{"formula": "InGaP2O8", "sg": "C2", "xc": "BEEF-vdW", "electron effective mass [m0]": 0.63}